Simulation summary

Task: estimate the r2SCAN+rVV10 with HSE06 band edges result for a palladium(111) coating on rutile-structured silica(100).
Answer: n-SBH 2.73 eV
Measurements on Pd on SiO2 (amorphous) find a Schottky barrier for electrons of 4.2 eV (film).

Q: What does r2SCAN+rVV10 with HSE06 band edges give for a palladium(111) coating on Ti-terminated lead titanate (100)?
A: The n-SBH is 1.32 eV.